[DFT (PBEsol)] In2Al5Sb7 in Imm2, neutral Al-on-In antisite, 28-atom cell, from the pure elements: defect formation enthalpy ΔHf = -0.11 eV
[optB88-vdW] NbW3S6Se2 in P3m1, Cl substituting for Se (site 2 of 2), 1 in 8: DOS near EF (about ±0.4 eV) = 0.299 states/eV per atom
[hybrid DFT (HSE06)] niobium monosulfide in P3m1, Zr_Nb, 1 in 18: ΔE_sub = -1.38 eV
[DFT (PBEsol)] Mg4RhAu2Ag in R-3m, (11-20) facet, 11.3 Å film: DOS near EF (about ±0.2 eV) = 0.382 states/eV per atom
[HSEsol] LiCrSe2, (11-20)-oriented film, about 7 Å thick ({110} on the underlying cubic axes), with Na for the outermost Li: maximum spin magnetic moment on a single atom = 3.179 μB
[DFT (LDA)] IrPt3 in Pm-3m, Ni_Ir, 1 in 8: DOS near EF (about ±0.4 eV) = 1.472 states/eV per atom
[HSEsol] LaY3Ru4Pb4Si4 in Cm: DOS near EF (about ±0.4 eV) = 0.294 states/eV per atom, alloy formation enthalpy from the P21/m parent compounds LaRuPbSi and YRuPbSi = 6.480 meV per atom
[hybrid DFT (HSE06)] In3SbS6 in P2_1/m, Hf_Sb, 1 in 4 (remark: doubtful: it includes the strain energy of another functional's geometry): ΔE_sub = -3.14 eV
[r2SCAN+D3(BJ)] Rb2PdN2O4Cl2 in Cmce, S_O, 1 in 16: ΔE_sub = 1.83 eV
[PET-MAD-S 1.6 (machine-learned potential)] Sr2CuGa in R3m: lowest optical phonon frequency at Γ (imaginary shown as negative) = 80.54 cm-1
[r2SCAN+D3(BJ)] TaW3S4Se4 in Pmm2, Se_S^{×} (next to 1 Ta and 2 W), 24-atom cell: avg. 1NN radial relaxation around the defect (+ outward, − inward) = 0.050 Å, largest displacement magnitude among host-lattice atoms = 0.069 Å
[r2SCAN+rVV10] Nb3Mo2Co in P4/mmm: average volume per atom = 15.8 Å3/atom